Computed values

When In3Ru [P42/mnm, tetragonal] is calculated with PBE+D3, the formation energy is -0.12 eV/atom.